Calculated properties

With PET-OMAD-S (machine-learned potential), we obtain for Ag₂PdSn (#123) (remark: doubtful: the cell and its end members may not have kept one structure) an energy of mixing from Pd3Sn and Ag3Sn in the Pm-3m structure of 15.96 meV/atom.
Calculations on Ag5PdSn2 (I4/mmm) with rSCAN (remark: doubtful: it includes the strain energy of another functional's geometry) yield an energy of mixing from Pd3Sn and Ag3Sn in the Pm-3m structure of 3.250 meV/atom.